Computed values

We ran r2SCAN on TiMoP in No. 189 and found that its mean atomic volume is 14.3 Å³ per atom.

We ran the Bethe-Salpeter equation (on r2SCAN's bands) on CuHgAlBr6 in C2 and found that its BSE binding energy of the lowest singlet exciton is 0.706 eV and its ΔE_ST is 55.0 meV.

When BaMgGa3 in No. 119 is calculated with r2SCAN, the RMS Fermi velocity v_F,rms is 6.32 10⁵ m/s and the ratio of the second-smallest to the smallest plasma frequency is 1.4.

When GaSiS in No. 166 is calculated with DD-RSH-CAM with spin-orbit coupling, the calculated DD-RSH-CAM minimum direct gap minus fundamental gap is 0.00 eV.

When Be2GeF6 in C2 is calculated with r2SCAN+rVV10, the formation enthalpy is -3.04 eV per atom.

We ran r2SCAN with independent particles and HSE06's gap on tin niobate in No. 146 and found that its high-frequency dielectric constant ε_∞ in the independent-particle approximation is 5.23, its Abbe value is 18.0 and its linear absorption coefficient at a wavelength of 589 nm is 0.00 per μm.

We ran r2SCAN on LiAuAs2I8 in No. 5 and found that its formation enthalpy is -0.35 eV per atom.

We ran r2SCAN on LiCu3Te2 in I-42d and found that its mean atomic volume is 19.6 Å³ per atom.

When Pt2BeGa2Si in No. 115 is calculated with r2SCAN, the density is 9.90 g cm⁻³ and the DOS at E_F is 0.343 per eV per atom.

When TiGeF6 in R-3 is calculated with r2SCAN+rVV10, the density is 3.58 g cm⁻³, the formation energy with respect to competing phases is 43 meV atom⁻¹ and the cohesive energy (E_coh) is 4.86 eV per atom.

We ran phonons alone in PBEsol, at 300 K on TcRh2 in No. 194 and found that its electron mean free path at 300 K is 5.4 nm.

When SmHfN2 in No. 166 is calculated with r2SCAN (remark: 4f moments left out), the magnetic moment per atom is 0.00 Bohr magnetons per atom.

We ran r2SCAN on Na2SO4·H2O in P21 and found that its formation enthalpy is -1.66 eV per atom.

When MoAgZn8 in P-3m1 is calculated with r2SCAN, the mean atomic volume is 14.5 Å³ per atom.

We ran r2SCAN+rVV10, from the optical spectrum on Y2CoTe6 in No. 38 and found that its ħω_p (Drude) is 4.34 eV.

We ran r2SCAN+rVV10 on BaGe2Se5 in No. 227 and found that its calculated Kane energy at the minimum direct band gap is 0.00 eV.